Simulation summary

r2SCAN meta-GGA predicts that the Cl_O–Mg_Ga center in beta-Ga₂O₃ (most favourable atomic arrangement for each defect charge) (remark: not checked against measurements) has a relaxation volume ΔV_rel of the 0 charge state of 12.0 Å³, a dE_f/dε for biaxial strain in the (001) plane, tension positive, q = 0 of -148 meV/% and a strain derivative of the defect formation energy under uniaxial tension along [100], charge state 0 of -29 meV/%.
rev-vdW-DF2 predicts that the band of the rock of CH3 bonded to Al (mixed with the rock of CH3 bonded to Ga; the highest in wavenumber of 4 such; one mode per cell) at the reacting site before the step AlMe2* → AlMe* + Me* (earlier: AlMe3 monomer dissociates at its bond to Me) on bare amorphous InGaZnO4 (1.2 nm² cell) (remark: such values missed their lab check in r2SCAN+rVV10; one small patch, and a learned potential made the glass) has a harm. freq. of 713 cm-1.
r²SCAN+rVV10 gives a regular Sn-Al bond with added F near the interface of amorphous Al2O3 on SnO(001) (at a depth of 0.7 Å in the SnO from interface 1) (remark: one site in one model; the passivant doesn't stay bonded at the defect; not checked against measurements) a passivation reaction energy relative to F₂ molecules, with the Fermi level at SnO midgap (negative if exothermic) of -3.82 eV and a passivation reaction energy (negative if exothermic) from HF, releasing 1/2 H₂, Fermi level at mid-gap of SnO of -1.01 eV.
PBEsol on HSE06 geometries gives Be on Al's site next to Li on Al's site in wurtzite AlN [P63mc] (charge -1, spin 1, about C1 symmetry, nucleus: Al with 4 N at 1.85 to 1.92 Å, 3.09 Å from the atom with the most spin) a Voronoi atomic spin population ρ of 0.001 electrons.
r2SCAN meta-GGA predicts that an O atom (bonded to 1 Ga and 3 Zn; 3.88 Å from the defect) at interstitial H (charge -1; as H on metal; nearest metals Zn at 1.7 Å, Zn at 1.8 Å, Zn at 1.9 Å, Zn at 2.6 Å and Zn at 3.3 Å) in amorphous GaZnO_x (Ga/Zn = 1/2) (remark: such values missed their lab check; a learned potential made the glass; usually not the lowest form at this charge) has a NQCC C_Q for ¹⁷O of -2.63 MHz and a quadrupolar asymmetry of 0.48.
RPBE//r²SCAN+rVV10 predicts that the reaction Bi (second layer) + Ge (top layer) → Bi (top layer) + Ge (second layer) (direct exchange between the top two layers; the two bonded atoms swap places directly, with no adatom or vacancy to help) on clean Si(001)-2×1, with its top layer of Ge (2.36 nm² cell) (remark: not checked against measurements; may be too high, as neighbouring dimers tilt alike at a saddle) has a backward barrier, largest climb from a minimum to a saddle of 1.60 eV.
r2SCAN meta-GGA predicts that bulk diffusion of O in fcc Au (remark: this method missed its lab check) has an Arrhenius activation energy for diffusion, including any point-defect formation term of 0.57 eV.
DD-PBE0 on HSE06 geometries gives P on Si's site next to interstitial H in HfSiO4 [I41/amd] (charge -1, spin 1/2, about C1 symmetry, nucleus: H with 1 P at 1.40 Å, part of the defect, 1.4 Å from the atom with the most spin) (remark: this charge is never the stable one) a ¹H isotropic hyperfine coupling constant of 95.9 MHz, a T(¹H) (A∥ = A_iso + 2T) of 7.02 MHz and a Voronoi atomic spin population ρ of 0.086 electrons.